{"formula": "NSOF7", "sg": "P1, #1", "xc": "a learned potential, harmonic, on a structure that the potential relaxed and DFT didn't", "minimum optical mode frequency at Γ from a machine-learning force field (MLFF, imaginary modes negative) [cm-1]": 31, "ML-potential frequency of the top Gamma-point phonon excluding the LO shift [cm-1]": 1918, "MLIP-predicted frequency of the softest cell-doubling mode (negative for an unstable mode) [cm-1]": 13, "MLIP minimum phonon frequency ω_min (negative if imaginary, otherwise 0) [cm-1]": 0, "highest phonon wavenumber calculated with a machine-learning force field [cm-1]": 1939, "mean phonon frequency ⟨ω⟩ (MLIP) [cm-1]": 441}
{"formula": "Na2BeF4 (sodium tetrafluoroberyllate)", "sg": "Ama2, #40", "case": "element: Na", "xc": "a learned potential, harmonic, on a structure that the potential relaxed and DFT didn't", "minimum optical mode frequency at Γ from a machine-learning force field (MLFF, imaginary modes negative) [cm-1]": 53, "ML-potential frequency of the top Gamma-point phonon excluding the LO shift [cm-1]": 905, "MLIP-predicted frequency of the softest cell-doubling mode (negative for an unstable mode) [cm-1]": 12, "MLIP minimum phonon frequency ω_min (negative if imaginary, otherwise 0) [cm-1]": 0, "highest phonon wavenumber calculated with a machine-learning force field [cm-1]": 941, "mean phonon frequency ⟨ω⟩ (MLIP) [cm-1]": 330}